DFT results

Task: estimate the TASK result for Heusler Pd2ZrAl in Fm-3m (remark: not checked against measurements; the lattice has imaginary phonons at 295 K in one or more functionals).
Answer: G/A (ballistic) across (001) 0.616 ×10¹⁵ S/m², G/A (ballistic) across (110) 0.686 ×10¹⁵ S/m², G/A (ballistic) across (111) 0.741 ×10¹⁵ S/m² and mean ballistic G/A, averaged over all planes 0.690 ×10¹⁵ S/m²

Task: estimate the r²SCAN + SOC result for MoSn2 in No. 180 (cell and coordinates from the r²SCAN meta-GGA).
Answer: G/A (ballistic) across (0001) 0.131 ×10¹⁵ S/m², G/A (ballistic) across (10-10) 0.281 ×10¹⁵ S/m², G/A (ballistic) across (11-20) 0.282 ×10¹⁵ S/m² and G/A (ballistic) across (10-11) 0.274 ×10¹⁵ S/m²